Calculated properties

When Sn3Ta7O20 in Cc is calculated with r2SCAN (remark: the magnetic order is undecided), the magnetic moment is 0.03 μB per atom. We ran r2SCAN on hcp platinum and found that its magnetic moment is 0.00 μB per atom. When TiFeSb in P42/mmc is calculated with r2SCAN (remark: the magnetic order is undecided), the magnetic moment is 0.31 μB per atom. When Ti(SO4)(SeO3) in P-3 is calculated with r2SCAN+rVV10, the magnetic moment is 0.00 μB per atom. When TaReIr2 in Pmm2 is calculated with r2SCAN, the magnetic moment is 0.00 μB per atom. When Mn2In2Ti4N5 in P-3m1 is calculated with r2SCAN, the magnetic moment is 0.00 μB per atom. We ran r2SCAN on Ba5SrO6 in C2/m and found that its magnetic moment is 0.00 μB per atom. We ran r2SCAN on BaV2O5(SeO3) in Pnma and found that its magnetic moment is 0.00 μB per atom.